First-principles data

Formula  Symmetry  Functional  Result
silver lanthanum tungstate (LaAgW₂O₈)  C2/m  r2SCAN shifted to the HSE06 gap  refractive index at 589 nm for light polarized along b 2.13; n at 589 nm along the indicatrix axis 26° from the crystallographic c axis 2.14; principal refractive index at 589 nm (13° from a) 2.19
As1 Cl2 Cs5 Se4  Amm2  r2SCAN + SOC  VB split-off energy 0.19 eV; hole-band spin splitting 3 meV; CB spin splitting 1 meV; spin-splitting coefficient α for conduction electrons 0.06 eV Å